DFT results

crystal, space group, system, functional, remark, valence band maximum below the vacuum level [eV]
Tl2ZrSe3(010) surface, "P2_1/m, monoclinic", 6.0 Å thick, DFT (PBEsol), -, 5.37
KHBr2(11-20) surface, "P6_3/mmc, hexagonal", 7.7 Å thick, HSE06 hybrid DFT, -, 6.98
Sn2PtS6, -, "neutral Sn vacancy in a sheet, 27-atom cell", DFT (PBEsol), -, 5.52
PbSnTe2, -, "(11-20) film, approx. thickness: 9 Å, orientation: {110} (parent cubic basis), substitution: Se for outermost Te", r2SCAN meta-GGA, -, 4.66
InGaP2, Cm, "(010) surface, 4.0 Å film", r2SCAN+SOC, -, 5.70
InBP2(11-20) surface, "P3m1, trigonal", 9.0 Å thick, r2SCAN meta-GGA, -, 4.97
monoclinic aluminum niobate(110) surface, "C2/m, monoclinic", 3.6 Å thick, mTASK, -, 7.36
CaAg2GeF8(010) surface, "Cmmm, orthorhombic", 11.4 Å thick, DFT-LDA, -, 6.50
Fr4RbBr5(010) surface, "Immm, orthorhombic", 10.9 Å thick, sX-LDA, -, 6.35
K5H3F2(010) surface, "C2/m, monoclinic", 3.8 Å thick, MS1, -, 3.64
Cd3ZnS3Te(11-20) surface, "R3m, rhombohedral", 12.4 Å thick, r2SCAN meta-GGA, -, 6.06
alpha-HoSF(100) surface, -, 3.7 Å thick, EV93, -, 5.94
TlSe-type In0.5Ga0.5Te(100) surface, "I4/mcm, tetragonal", 16.5 Å thick, HISS, -, 5.50
LiFeN(100) surface, "Pmn2_1, orthorhombic", 4.3 Å thick, DFT-LDA, doubtful, 3.47
LiPoO2Br(010) surface, "P2_1/m, monoclinic", 8.2 Å thick, HSEsol, -, 7.15
CsKCd2P2(11-20) surface, "P-3m1, trigonal", 8.8 Å thick, HLE17, -, 4.25
Rb2PBr5, -, "(100) film, ≈12-Å-thick layer, indices in the ordered crystal's lattice basis", HSE06 hybrid DFT, -, 6.20
ZrPd2O6(11-20) surface, "P-31m, trigonal", 7.6 Å thick, HSE06 hybrid DFT, -, 7.57
InGaSeTe, P63mc, "sheet, 3 layers", r2SCAN+D3(BJ), doubtful, 5.87
nickel metasilicate (NiSiO3), "C2/c, monoclinic", "(001) surface, 9.7 Å thick", HSE06 hybrid DFT, "doubtful: the cells may differ in a second way, such as a distortion that only some of them made, so their differences needn't come from the stated change", 7.55
ordered Cd0.8Zn0.2S(010) surface, "Imm2, orthorhombic", 10.2 Å thick, BEEF-vdW, -, 6.22
AlBN2(11-20) surface, "R3m, rhombohedral", 8.5 Å thick, SCAN+rVV10, -, 5.25
K2BaCd2Te4(010) surface, "C2/m, monoclinic", 4.6 Å thick, HSE06 hybrid DFT, -, 4.98
In5As4Sb, Imm2, "(100) surface, 6.6 Å film", HISS+SOC, -, 5.39
K2MgGeSe4, -, "(100) film, about 12 Å thick (on the ordered crystal's own axes), with Te for the outermost Se", DFT (PBEsol), -, 5.70
copper(III) fluoride (CuF3), "C2/m, monoclinic", "sheet, 1-layer slab", r2SCAN+D4, -, 10.17
CsAuH3(100) surface, "I4/mmm, tetragonal", 12.5 Å thick, HSEsol, -, 5.91
Bi5SbS3Te6, -, sheet, HSE06 hybrid DFT, doubtful, 5.45
Mg2Cd3SeTe4(11-20) surface, "R3m, rhombohedral", 6.8 Å thick, TASK, -, 5.73
trirutile Cr2TeO6(001) surface, -, 9.1 Å thick, HSE03, -, 8.00
MgPb2SnSe4(010) surface, "C2/m, monoclinic", 4.2 Å thick, DFT (PBEsol), -, 4.89
BeAg2I4(101) surface, "I-42m, tetragonal", 11.2 Å thick, HSE06 hybrid DFT, -, 6.75